Calculated properties

crystal, space group, system, observed, method, remark, result
TiNbRu2, P4/mmm, "(110) surface, 8.7 Å film", -, r²SCAN, -, theoretical band gap 0.0 eV
monoclinic ZrO2, No. 14, "(010) face, 7.8-Å-thick slab", "ZrO2 (monoclinic, P21/c): mean surface energy 1.9 J/m² (surface enthalpy, derived from experimental data)", rigid-ion Morse (force field), -, surface energy 3.8 J/m2
Y2Te2Se, -, "Sb_Te in a sheet, 1/14 substitution", -, HSE03, doubtful, valence band maximum below the vacuum level 5.7 eV
GaLiSeS, No. 8, -, -, GGA-PBEsol, -, bulk modulus B0 40 GPa